DFT results

Within hybrid DFT (HSE06), the (100) surface of tetragonal BaAg2Ge2 [I4/mmm, #139] (4.6 Å slab) is found to have a density of states within about 0.2 eV of the Fermi energy of 0.565 states/eV per atom.

The (010) surface of orthorhombic SrPtIn [Pnma, #62] (9.1 Å slab) was studied in DFT (PBEsol), where its computed VBM–CBM gap equals 0.0 eV.

Within r2SCAN+SOC, the (111) surface of cubic Ag3Te [Pm-3m, #221] (9.8 Å slab) is found to have a computed VBM–CBM gap of 0.0 eV.

Cadmium at the copper position (CdCu) in monoclinic KNaCuAs [P21/m, #11] (sublattice concentration 1/8) was studied in BEEF-vdW (remark: doubtful: it includes the strain energy of another functional's geometry), where its substitutional energy equals 0.8 eV.